DFT results

[vdW-DF2] HfTi2Ge2 [P4/mbm], neutral C interstitial, 30-atom cell: DOS within ~0.4 eV of EF = 0.665 states/eV per atom
[r²SCAN+rVV10] SrNi2Zn3 [P6/mmm], substitutional Fe on the Ni site, 1 in 12: DOS within ~0.4 eV of EF = 0.492 states/eV per atom, spin polarization P close to the Fermi level = -2.98 %, net magnetic moment of the simulation cell (spin only) = 2.238 Bohr magnetons, maximum atom-resolved spin moment = 2.871 Bohr magnetons
[PBEsol] Hg3ZrSe2Br6 (001) surface [P21/c], 20.3 Å film: E_surf = 0.3 J/m^2
[r²SCAN+SOC] Sr2Cu2HfSe5 (010) surface [C2/m], 8.0 Å film (remark: doubtful: it includes the strain energy of another functional's geometry): E_surf = 0.5 J/m^2
[PBEsol] Ir2Rh7 (11-20) surface [P-31m], 9.3 Å film: DOS within ~0.2 eV of EF = 1.319 states/eV per atom
[r²SCAN] YbNi4P2 [P42/mnm], neutral Ni vacancy defect, 28-atom cell, from the pure elements (remark: doubtful): defect formation enthalpy ΔHf = 1.3 eV
[HSE06] Sr3MgN [Pm-3m], substitutional O on the N site, 1 in 8 (remark: doubtful): energy of substitution = -4.2 eV
[r²SCAN+rVV10] MnAt2 [C2/m], neutral Mn-on-At antisite defect, 36-atom cell: net magnetic moment of the simulation cell (spin only) = 4 Bohr magnetons, maximum atom-resolved spin moment = 4.643 Bohr magnetons